Calculated properties

We ran hybrid DFT (HSE06) on the (001) surface of EuMoO4 (space group I41/a) (11.5 Å film) and found that its magnetic moment is 1.2 μB/atom.

We ran hybrid DFT (HSE06) on CaLaPd4Ga2 (space group #187) and found that its computed bandgap is 0.0 eV.

We ran hybrid DFT (HSE06) on neutral V_Ga (9-fold site) in SrRhGa6 (space group #123) (32-atom cell) and found that its average DOS within approximately ±0.4 eV of the Fermi level is 0.310 states/eV per atom.

We ran PBEsol+SOC on Ce_Ba in cubic perovskite BaMoO3 (25% Ce) (remark: doubtful) and found that its net spin magnetic moment per cell is 1.067 Bohr magnetons.

When a (101) film of W2Mo (about 12 Å thick ({310} on the underlying cubic axes)) is calculated with DFT-PBEsol, the electron work function is 4.2 eV.

When neutral V_Ca (6-fold site) in Ca3Pd2 (space group #127) (30-atom cell, Ca-rich) is calculated with DFT (r2SCAN), the formation energy is 2.6 eV.

We ran MACE-MPA-0 (machine-learned potential) on Ca4ZnAl (space group P4/mmm) and found that its frequency of the lowest Γ-point optical mode (negative values denote imaginary frequencies) is 59.85 cm-1.

When a (100) surface slab of IrCuZnGa (about 10 Å thick, with Ag for the outermost Cu) is calculated with DFT-PBEsol, the ⟨d_NN⟩ is 2.579 Å, the z_max − z_min of the atomic positions is 8.036 Å and the substituent–host nearest-neighbor distance in the film is 2.683 Å.

When neutral V_Sn (next to 3 Ge and 1 Sn) in SnSiGe2 (space group #6) (32-atom cell) is calculated with hybrid DFT (HSE06), the computed occupied-unoccupied gap is 0.000 eV.

When neutral V_Y in Y3Fe4Si4 (space group #217) (33-atom cell) is calculated with hybrid DFT (HSE06), the average DOS within approximately ±0.4 eV of the Fermi level is 0.525 states/eV per atom.

We ran MACE-MPA-0 (machine-learned potential) on Ga6N3P2As (space group #21) and found that its modulus of rigidity (Hill average) is 35.88 GPa, its polycrystalline Young's modulus (Hill) is 91.92 GPa, its Voigt-Reuss-Hill Poisson ratio ν_VRH is 0.281 and its theoretical Vickers hardness (H_v, empirical model) is 5.418 GPa.

When neutral Nb_i in NbW2MoS8 (space group #25) (24-atom cell, from the pure elements) is calculated with rSCAN (remark: doubtful: it includes the strain energy of another functional's geometry), the formation energy is 0.1 eV.

When SrPdZnGa2 (space group #119) is calculated with DFT-PBEsol, the average volume per atom is 20 Å³/atom.

We ran WC on NaCu3ZrTe2S2 (space group #35) and found that its m_e* is 0.37 m₀.

When the (010) surface of Ga3AlBAs5 (space group Cm) (5.8 Å film) is calculated with DFT-PBEsol, the surface energy γ is 0.8 J m⁻².

We ran DFT-PBEsol on a neutral Cl interstitial in RbCrCl3 (space group P-1) (30-atom cell) (remark: not the ground state) and found that its net spin magnetic moment per cell is 23 Bohr magnetons and its largest on-site spin moment is 3.442 Bohr magnetons.